InYAl2N4 (P3m1), neutral F interstitial, 32-atom cell / DFT (PBE) / largest host-atom relaxation distance: 0.122 Å
MnCdSe$_2$ (C2/m), Mn$_\text{Cd}^{×}$ defect, supercell size: 32 atoms / DFT (PBEsol) / largest host-atom relaxation distance: 0.114 Å
MoN (P6$_3$/mmc), C$_\text{i}^{×}$ defect, supercell size: 32 atoms / DFT (PBE) / largest host-atom relaxation distance: 0.519 Å
V5Si3 (P63/mcm), neutral C interstitial, 32-atom cell / DFT (PBE) / largest host-atom relaxation distance: 0.062 Å
ordered Al$_{0.25}$Ga$_{0.75}$Sb (P$\bar{4}$3m), Li$_\text{i}^{×}$ defect, supercell size: 32 atoms / DFT (PBE) / largest host-atom relaxation distance: 0.092 Å
bixbyite In$_2$O$_3$ (Ia$\bar{3}$), H$_\text{i}^{×}$ defect, supercell size: 40 atoms / DFT (PBE) / largest host-atom relaxation distance: 0.373 Å
C (Fmmm), C$_\text{i}^{×}$ defect, supercell size: 24 atoms / rev-vdW-DF2 / largest host-atom relaxation distance: 0.748 Å
NbTaAgLiO$_6$ (C2), Li$_\text{i}^{×}$ defect, supercell size: 30 atoms / DFT (PBE) / largest host-atom relaxation distance: 0.175 Å